hexagonal RuNb$_2$B$_6$ [P6/mmm] / DFT (r2SCAN) / formation energy -0.48 eV per atom
tetragonal HgBiOSeF [P4/nmm] / optB86b-vdW / formation energy -1.04 eV per atom